Simulation summary

TaAgS2 (P63mc)
functional: vdW-DF-cx
DOS within ~0.4 eV of E_F: 0.157 states/eV per atom

WSSe, sheet, two layers, turned 180°, S over a hollow
functional: r2SCAN+rVV10
remark: doubtful
electron affinity: 3.35 eV